Computed values

hybrid DFT (HSE06) predicts that zinc tungsten oxide (P2/c, No. 13) (+2.4% uniaxial strain along [001]) has a theoretical band gap of 4.41 eV.

WC predicts that bromellite (beryllium monoxide) (+5.4% shear strain between [0001] and [1-100]) has a theoretical band gap of 7.33 eV. Measurements on unstrained BeO (P63mc) find a band gap of 10.6 eV.

DFT (LDA) gives rhombohedral BaTiO3 (R3m) (+1.6% biaxial strain in the (11-20) plane) a theoretical band gap of 2.22 eV. Experimentally, unstrained BaTiO3 (tetragonal, P4mm) has a band gap of 3.2 eV.

hybrid DFT (HSE06) predicts that RbSrMg4 (F-43m) (on the lattice of BaSrMg4) has a theoretical band gap of 0.00 eV.

WC predicts that Y<sub>2</sub>ZnAl (Imm2, No. 44) has a theoretical band gap of 0.00 eV.

HISS+SOC predicts that ordered TiSi<sub>0.5</sub>Ge<sub>1.5</sub> (Cm, No. 8) has a theoretical band gap of 0.00 eV.

DD-RSH-CAM predicts that InAl<sub>4</sub>P<sub>3</sub>As<sub>2</sub> (I-4m2, No. 119) has a theoretical band gap of 2.00 eV.

GLLB-SC predicts that YGaN<sub>2</sub> (P-4m2, No. 115) (-0.5% uniaxial strain along [100]) has a theoretical band gap of 1.58 eV.